Computed values

According to DFT (PBEsol), GeO₆Si₂ [C2, #5] (biaxially strained by +1.5% in the (001) plane) has a lattice constant a of 8.788 Å, a lattice constant b of 4.998 Å, a lattice constant c of 5.490 Å, a density of 3.096 g/cm³, a mean distance to the nearest neighbour of 1.650 Å and a strain normal to the (001) plane of -0.572 %.